First-principles data

Task: estimate the LAK on r2SCAN geometries result for an O atom (bonded to 3 Ga; 3.13 Å from the defect) at interstitial H (charge -1; as H on metal; nearest metals Ga at 1.6 Å, Ga at 1.9 Å, Ga at 2.6 Å, Ga at 2.9 Å and Ga at 3.0 Å) in a-InGaO (In:Ga = 1:5) (remark: such values missed their lab check; a learned potential made the glass; usually not the lowest form at this charge).
Answer: nuclear quadrupole coupling constant C_Q of ¹⁷O 6.13 MHz

Q: What does G0W0@ωB97X-D3(BJ)//ωB97X-D3(BJ) give for gaseous Al(SiH3)Cl (name: chloro(silyl)aluminium) (remark: not checked against measurements)?
A: The binding energy of occupied level 7, counted from the highest, with levels of like energy grouped is 14.4 eV, the binding energy of occupied level 8, counted from the highest, with levels of like energy grouped is 18.0 eV and the binding energy of occupied level 9, counted from the highest, with levels of like energy grouped is 24.7 eV.

Task: estimate the DD-PBE0 on HSE06 geometries result for a defect pair of a N monovacancy and Mg incorporated on the B sublattice in hexagonal boron nitride (at the measured lattice, charge +1, spin 1/2, about Cs symmetry, nucleus: Mg with 3 N at 1.98 to 2.19 Å, part of the defect, 1.98 Å from the atom with the most spin).
Answer: ²⁵Mg nuclear quadrupole coupling constant -8.30 MHz and net spin within the atom's Voronoi cell 0.001 electrons

Q: What does LAK ΔSCF on r2SCAN geometries give for an In atom (with a share of the trapped electrons; neighbours O at 2.07, 2.12, 2.27 and 2.43 Å; nearest metal Zn at 2.56 Å; 2.67 Å from the defect) at interstitial H (charge -1; as a hydroxyl; nearest metals Zn at 2.4 Å, Zn at 2.5 Å, In at 2.7 Å, In at 2.9 Å and In at 3.0 Å) in amorphous 2:1:2 indium-gallium-zinc oxide (remark: not checked against measurements; a learned potential made the glass; it may ionize in a larger cell; metals trap two of the electrons, and in HSE06 such forms are almost never as stable as charge +1; includes a lasting rearrangement of the glass; without the cell's charged background, about 0.2 eV higher per unit of positive charge)?
A: The E$_B$(In 3d) − ⟨E$_B$(In 3d, defect-free film)⟩ is -0.81 eV.

Q: What does rev-vdW-DF2//r2SCAN+rVV10 give for the reaction O-H* + SnMe(NMe2)3 → O-SnMe(NMe2)2* + HNMe2 (first ligand exchange) on InGaZnO$_4$ (amorphous, OH coverage 6.9 nm⁻²) (calculated in a cell of 1.16 square nanometers) (remark: r2SCAN+rVV10 missed its lab check on barriers; no saddle was found; one patch of a glass that a learned potential made; the barrier from the intact adsorbed state is unknown)?
A: The largest energy rise from any state to any later state along the reaction coordinate, including product desorption is 0.83 eV.

Q: What does BEEF-vdW on rev-vdW-DF2 geometries give for an ordered monolayer of the aminosilane C10H17NSi (O-H* + R-SiMe2(NMe2) → O-SiMe2R* + HNMe2, R = phenyl) on hydroxylated wurtzite ZnO(0001), with 5.6 bridging OH per nm² (remark: not checked against measurements; the polar slab has an unscreened field; a small difference, which magnifies errors; at one density or more, includes a rearrangement of the surface)?
A: The reaction energy per additional molecule as coverage goes from 2.22 to 2.77 nm⁻² (negative if favourable) is -0.3 eV.

Task: estimate the r2SCAN with semicore states result for an O atom (bonded to 2 Ga and 1 Zn at 1.88 to 1.93 Å) in a-GaZnO (Ga:Zn = 2:1) (undefected host, quenched structure no. 7) (remark: such values missed their lab check; a learned potential made the glass).
Answer: nuclear quadrupole coupling constant C_Q of ¹⁷O 5.69 MHz

Task: estimate the r2SCAN result for an O atom (bonded to 2 In and 2 Zn; 2.45 Å from the defect) at an O vacancy (charge +2; the missing O was bonded to 1 In and 3 Zn; nearest metals Zn at 2.2 Å, In at 2.3 Å, Zn at 2.3 Å, Zn at 2.5 Å and Zn at 3.3 Å) in amorphous In-Zn oxide (In:Zn = 1:5) (remark: such values missed their lab check; a learned potential made the glass).
Answer: nuclear quadrupole coupling constant C_Q of ¹⁷O 2.67 MHz and EFG asymmetry parameter η 0.74

Q: What does optB88-vdW//rev-vdW-DF2 give for cyclo[CH(SiCl3)CHCHCHCH] adsorbed on Si-terminated HfSi(210) (axes b < c < a) (remark: the same calculation in rev-vdW-DF2 missed its lab check)?
A: The binding energy to the surface (negative if bound) is -1.26 eV and the ΔE$_f$ [HCl(g)/SiH$_4$(g)/CH$_4$(g)/H$_2$(g) reference] is 2.06 eV.

Task: estimate the RPBE ΔSCF on r2SCAN+rVV10 geometries result for a surface Ta atom (bonded to H and 10 Ta; level with the adsorbate-free surface's top heavy atom; one of 3 alike) beside reacted AsH3 (split into As (on Ta) and 3 × H (on Ta)) on clean Ta(110) surface (adsorbate coverage of 0.81 per nm²) (remark: its lab check passed, but had no case like this; other products may be lower).
Answer: Ta 4f7/2 core-level binding energy (CLBE, Fermi-level reference, aligned to one measured peak) 21.84 eV and ΔE$_B$(Ta 4f7/2) relative to the substrate line 0.27 eV

Task: estimate the ωB97M-V//ωB97X-D3(BJ) result for the gas-phase dissociative ionization e⁻ + ScCl3(PMe3) → ScCl2(PMe3) + Cl⁺ + 2 e⁻ (remark: not checked against measurements).
Answer: 0 K thermochemical threshold energy 18.33 eV

Task: estimate the r2SCAN result for an Co atom dissolved interstitially in amorphous SrTiO$_3$ (q = +1, ensemble mean over amorphous models, lowest-energy site in each) (remark: this method missed its lab check; a learned potential made the glass).
Answer: shortest interatomic distance from Co 1.89 Å

Q: What does TASK on r2SCAN geometries give for SiGe (F-43m) with Zn on 6.25% of the Si sites (1.5×10²¹ cm⁻³) (ordered alloy, periodic array of neutral dopants, at the undoped r2SCAN lattice, no spin-orbit coupling) (remark: not checked against measurements)?
A: The conduction valley offset ΔE$_L$ from the band edge (undoped host) is 0.541 eV and the change from undoped to doped in the band-edge-referenced energy of the L conduction valley is 0.048 eV.

Task: estimate the RPBE//rev-vdW-DF2 result for the reaction MoBr2* + H* → MoBr* + HBr* on Si-terminated hexagonal MoSi2(10-11).
Answer: E$_a$ relative to separately adsorbed reactants 1.10 eV

Q: What does HSE06 give for C on As's site next to a vacancy of As in zinc-blende GaAs in F-43m (net spin 1 μB at charge +1 and 0 μB at charge 0) (remark: one charge is never the lowest (negative U); one vibration describes it poorly; from an extrapolated curve; such values missed their lab check)?
A: The electron–phonon coupling strength (Huang–Rhys factor) in charge state +1, from the geometry of charge state 0 is 78.

Q: What does B2GP-PLYP-D3(BJ)//ωB97X-D3(BJ) give for the gas-phase dissociation PtCl2(tmeda) → PtCl2 + tmeda (tmeda: tetramethylethylenediamine) (remark: not checked against measurements)?
A: The ΔE$_{diss}$(0 K) is 3.70 eV.